Calculated properties

clean amorphous Al2O3 surface, reaction Al* + NbCl5(g) → [1 Nb in Al's place, with 2 Cl adsorbed]* + AlCl3(g) at a top Al atom (originally bonded to 3 O), 1.11 nm² supercell by r2SCAN+rVV10 (remark: not checked against measurements; one patch of a glass that a learned potential made) → conversion energy ΔE_conv -1.72 eV